When Ti₂Fe₃Al [P4/mmm] (uniaxial [001] strain of +1%) is calculated with DFT (PBEsol), the density of states within about 0.2 eV of the Fermi level is 0.969 states/eV per atom, the energy relative to the unstrained cell is 1.002 meV/atom and the uniaxial stress, positive in tension is 3.018 GPa.
We ran DFT (PBEsol) on AlTa₃C₄ [C2/m] and found that its density of states within about 0.2 eV of the Fermi level is 0.248 states/eV per atom.
When Sn₂TiS₃Te₃ [P3m1] (at the lattice parameters of Sn₂ZrS₃Te₃) is calculated with hybrid DFT (HSE06) (remark: doubtful), the density of states within about 0.2 eV of the Fermi level is 0.135 states/eV per atom.
When Cr₇Ge [Pm3̄] (-1% biaxial strain parallel to (111)) is calculated with r2SCAN+SOC, the density of states within about 0.2 eV of the Fermi level is 0.760 states/eV per atom.
When Zr2HgGa [P4/mmm] (on the lattice of Zr2HgAl) is calculated with DFT (LDA), the density of states within about 0.2 eV of the Fermi level is 0.741 states/eV per atom and the mean Fermi velocity is 4.014 10⁵ m/s.
We ran DFT (LDA) on NbCu [P4/mmm] and found that its density of states within about 0.2 eV of the Fermi level is 0.890 states/eV per atom and its mean Fermi velocity is 5.019 10⁵ m/s.
We ran PBEsol+SOC on Cu₇Ge [Fm3̄m] (remark: doubtful) and found that its density of states within about 0.2 eV of the Fermi level is 0.286 states/eV per atom.
When WGe₂ [I4/mmm] (+1.2% biaxial strain parallel to (001)) is calculated with LAK, the density of states within about 0.2 eV of the Fermi level is 0.143 states/eV per atom, the energy relative to the unstrained cell is 5.678 meV/atom and the mean in-plane stress, positive in tension is 4.831 GPa.
When SmPt2Zn2 [P4/mmm] is calculated with hybrid DFT (HSE06), the density of states within about 0.2 eV of the Fermi level is 0.754 states/eV per atom, the spin polarisation near the Fermi level is 55.27 % and the largest spin moment on one atom is 5.196 μB.
When In₃BN₄ [P6̄m2] is calculated with DFT (r2SCAN), the density of states within about 0.2 eV of the Fermi level is 0.188 states/eV per atom.
We ran DFT (PBEsol) on Mg₄PdPt₂ [R3̄m] and found that its density of states within about 0.2 eV of the Fermi level is 0.319 states/eV per atom, its shear modulus (Hill average) is 38.25 GPa, its Young's modulus (Hill average) is 101.2 GPa, its elastic constant C11 is 154.0 GPa, its elastic constant C12 is 78.68 GPa and its elastic constant C13 is 63.62 GPa.
We ran hybrid DFT (HSE06) on Ta₂MoOs [Fm3̄m] and found that its density of states within about 0.2 eV of the Fermi level is 0.165 states/eV per atom and its mean Fermi velocity is 4.569 10⁵ m/s.
When MgLa₃Ru [Pm3̄m] is calculated with r2SCAN+rVV10, the density of states within about 0.2 eV of the Fermi level is 0.901 states/eV per atom.
When ScTi2N3 [P-3m1] (on the lattice of ScHf2N3) is calculated with DFT (PBEsol), the density of states within about 0.2 eV of the Fermi level is 0.381 states/eV per atom.
When Mn₂RuAuSb₂ [P4̄m2] is calculated with DFT (PBEsol), the density of states within about 0.2 eV of the Fermi level is 0.497 states/eV per atom, the spin polarisation near the Fermi level is 61.40 % and the largest spin moment on one atom is 3.492 μB.
When CaYCo2Ga [Imm2] is calculated with TM, the density of states within about 0.2 eV of the Fermi level is 0.866 states/eV per atom.